DFT results

## the reaction Cu(hfac)(vtms)(g) + 1/2 SiH4(g) → Cu(s) + 1/2 SiH3OC(CF3)(CHC(CF3)(O))(g) + 1/2 Hhfac(g) + vtms(g), Hhfac: hexafluoroacetylacetone (enol), hfac: hexafluoroacetylacetonate, vtms: vinyltrimethylsilane, SiC5H12
RPBE//rev-vdW-DF2 results
remark: this method missed its lab check, putting depositions too far uphill
E_elec(products) − E_elec(reactants): -0.12 eV
Gibbs reaction energy at 200 °C, all gases at 1 bar each: -0.64 eV
Gibbs reaction energy at 300 °C, all gases at 1 bar each: -0.75 eV
Gibbs reaction energy at 400 °C, all gases at 1 bar each: -0.86 eV

## reaction NiCp(NO)(g) + 5/2 [AlH(CH3)2]2(g) → NiAl(s) + AlCp(g) + 3 Al(CH3)3(g) + HCHO(g) + 3 H2(g) + 1/2 N2(g)
rev-vdW-DF2 results
remark: this method missed its lab check, putting depositions too far uphill
E_elec(products) − E_elec(reactants): 0.34 eV
Gibbs reaction energy at 200 °C, all gases at 1 bar each: -3.31 eV
Gibbs reaction energy at 300 °C, all gases at 1 bar each: -3.99 eV
Gibbs reaction energy at 400 °C, all gases at 1 bar each: -4.67 eV

## the reaction 3 Ni(iPr-amd)2(g) + AlCl3(g) + 3/2 H2(g) → Ni3Al(s) + 3 HiPr-amd(g) + 3 CH3CHCH2(g) + 3 CH3CCH(g) + 3 CH3CN(g) + 3 HCl(g) + 3 NH3(g), HiPr-amd: N,N'-diisopropylacetamidine, iPr-amd: N,N'-diisopropylacetamidinate
optB88-vdW//rev-vdW-DF2 results
remark: this method missed its lab check, putting depositions too far uphill
E_elec(products) − E_elec(reactants): 10.01 eV
Gibbs reaction energy at 200 °C, all gases at 1 bar each: -1.44 eV
Gibbs reaction energy at 300 °C, all gases at 1 bar each: -3.61 eV
Gibbs reaction energy at 400 °C, all gases at 1 bar each: -5.77 eV

## reaction Pt(MeCp)(CH3)3(g) + 9 HCOOH(g) → Pt(s) + 18 CO(g) + 17 H2(g)
optB88-vdW//rev-vdW-DF2 results
remark: this method missed its lab check, putting depositions too far uphill
E_elec(products) − E_elec(reactants): 20.47 eV
Gibbs reaction energy at 200 °C, all gases at 1 bar each: 0.15 eV
Gibbs reaction energy at 300 °C, all gases at 1 bar each: -3.21 eV
Gibbs reaction energy at 400 °C, all gases at 1 bar each: -6.59 eV

## reaction NiCp2(g) + 10 NH3(g) → Ni(s) + 10 HCN(g) + 15 H2(g)
RPBE//rev-vdW-DF2 results
remark: this method missed its lab check, putting depositions too far uphill
E_elec(products) − E_elec(reactants): 18.06 eV
Gibbs reaction energy at 200 °C, all gases at 1 bar each: 5.66 eV
Gibbs reaction energy at 300 °C, all gases at 1 bar each: 3.79 eV
Gibbs reaction energy at 400 °C, all gases at 1 bar each: 1.89 eV

## reaction Mo(N(CH3)2)4(g) + 16 H2O(g) → Mo(s) + 8 CO2(g) + 28 H2(g) + 2 N2(g)
rev-vdW-DF2 results
remark: this method missed its lab check, putting depositions too far uphill
E_elec(products) − E_elec(reactants): 10.03 eV
Gibbs reaction energy at 200 °C, all gases at 1 bar each: -6.60 eV
Gibbs reaction energy at 300 °C, all gases at 1 bar each: -8.98 eV
Gibbs reaction energy at 400 °C, all gases at 1 bar each: -11.43 eV

## reaction Ni2Al3(s) + Ni(CH2CHCH2)2(g) → 3 NiAl(s) + 7/2 C(s) + 5/2 CH4(g)
RPBE//rev-vdW-DF2 results
remark: this method missed its lab check, putting depositions too far uphill
E_elec(products) − E_elec(reactants): -4.11 eV
Gibbs reaction energy at 200 °C, all gases at 1 bar each: -4.94 eV
Gibbs reaction energy at 300 °C, all gases at 1 bar each: -5.10 eV
Gibbs reaction energy at 400 °C, all gases at 1 bar each: -5.25 eV

## reaction Ru(dmpd)2(g) + 8 O3(g) → Ru(s) + 10 CO2(g) + 4 CO(g) + 11 H2(g), dmpd: 2,4-dimethylpentadienyl
rev-vdW-DF2 results
remark: this method missed its lab check, putting depositions too far uphill
E_elec(products) − E_elec(reactants): -51.90 eV
Gibbs reaction energy at 200 °C, all gases at 1 bar each: -63.94 eV
Gibbs reaction energy at 300 °C, all gases at 1 bar each: -66.05 eV
Gibbs reaction energy at 400 °C, all gases at 1 bar each: -68.17 eV

## MoSi2(s) formation via MoI4(g) + 12 SiHCl3(g) → MoSi2(s) + 6 SiCl4(g) + 4 SiCl3I(g) + 6 H2(g)
optB88-vdW//rev-vdW-DF2 results
remark: this method missed its lab check, putting depositions too far uphill
E_elec(products) − E_elec(reactants): -2.07 eV
Gibbs reaction energy at 200 °C, all gases at 1 bar each: -2.96 eV
Gibbs reaction energy at 300 °C, all gases at 1 bar each: -3.10 eV
Gibbs reaction energy at 400 °C, all gases at 1 bar each: -3.25 eV

## reaction Co(CH2CHCH2)(CO)3(g) + 1/4 chd(g) → Co(s) + 3/4 C6H6(g) + 3 CO(g) + 5/4 H2(g), chd: 1,3-cyclohexadiene
RPBE//rev-vdW-DF2 results
remark: this method missed its lab check, putting depositions too far uphill
E_elec(products) − E_elec(reactants): 1.97 eV
Gibbs reaction energy at 200 °C, all gases at 1 bar each: -0.75 eV
Gibbs reaction energy at 300 °C, all gases at 1 bar each: -1.24 eV
Gibbs reaction energy at 400 °C, all gases at 1 bar each: -1.72 eV

## deposition of solid W from WBr5 vapor and 5/3 equiv of gaseous (CH3)2NNH2 with 5/3 CH3NCH2, 5/6 N2 and 5 HBr as gas-phase byproducts
rev-vdW-DF2 results
remark: this method missed its lab check, putting depositions too far uphill
E_elec(products) − E_elec(reactants): 1.84 eV
Gibbs reaction energy at 200 °C, all gases at 1 bar each: -2.16 eV
Gibbs reaction energy at 300 °C, all gases at 1 bar each: -2.84 eV
Gibbs reaction energy at 400 °C, all gases at 1 bar each: -3.52 eV

## the reaction Zr(CH3O)(MeCp)2(CH3)(g) + 4 SiH3Cl(g) → ZrSi2(s) + MeCpH(g) + cyclo[C(CH2)CHCHCHCH](g) + 2 SiCl2(g) + 1/2 C2H4(g) + HCHO(g) + 7 H2(g), MeCpH: 1-methylcyclopentadiene
optB88-vdW//rev-vdW-DF2 results
remark: this method missed its lab check, putting depositions too far uphill
E_elec(products) − E_elec(reactants): 7.23 eV
Gibbs reaction energy at 200 °C, all gases at 1 bar each: 1.95 eV
Gibbs reaction energy at 300 °C, all gases at 1 bar each: 0.99 eV
Gibbs reaction energy at 400 °C, all gases at 1 bar each: 0.04 eV

## Hf(N(CH3)2)4(g) + 4 SiH2I2(g) → HfSi2(s) + 2 SiI4↑ + 4 CH3NCH2↑ + 6 H2↑
rev-vdW-DF2 results
remark: this method missed its lab check, putting depositions too far uphill
E_elec(products) − E_elec(reactants): 4.58 eV
Gibbs reaction energy at 200 °C, all gases at 1 bar each: -0.13 eV
Gibbs reaction energy at 300 °C, all gases at 1 bar each: -0.95 eV
Gibbs reaction energy at 400 °C, all gases at 1 bar each: -1.77 eV

## reaction 2 Ni(iPr-dad)2(g) + 1/2 Si2Cl6(g) → Ni2Si(s) + 4 CH3CN(g) + 6 C2H4(g) + 4 C2H2(g) + 4 HCN(g) + 13/2 H2(g) + 3 HCl(g), iPr-dad: 1,4-diisopropyl-1,4-diazabutadiene
rev-vdW-DF2 results
remark: this method missed its lab check, putting depositions too far uphill
E_elec(products) − E_elec(reactants): 27.65 eV
Gibbs reaction energy at 200 °C, all gases at 1 bar each: 5.67 eV
Gibbs reaction energy at 300 °C, all gases at 1 bar each: 1.77 eV
Gibbs reaction energy at 400 °C, all gases at 1 bar each: -2.13 eV

## reaction 5 TaI5(g) + 3 N2H4(g) → Ta5N6(s) + 6 H2(g) + 25/2 I2(g)
rev-vdW-DF2 results
remark: this method missed its lab check, putting depositions too far uphill
E_elec(products) − E_elec(reactants): 2.39 eV
Gibbs reaction energy at 200 °C, all gases at 1 bar each: -4.82 eV
Gibbs reaction energy at 300 °C, all gases at 1 bar each: -5.96 eV
Gibbs reaction energy at 400 °C, all gases at 1 bar each: -7.10 eV

## reaction 72/5 CuAl(s) + [Al(N(CH3)2)3]2(g) → 8/5 Cu9Al4(s) + Al4C3(s) + 6 AlN(s) + 9 CH4(g)
optB88-vdW//rev-vdW-DF2 results
remark: this method missed its lab check, putting depositions too far uphill
E_elec(products) − E_elec(reactants): -19.13 eV
Gibbs reaction energy at 200 °C, all gases at 1 bar each: -24.52 eV
Gibbs reaction energy at 300 °C, all gases at 1 bar each: -25.45 eV
Gibbs reaction energy at 400 °C, all gases at 1 bar each: -26.38 eV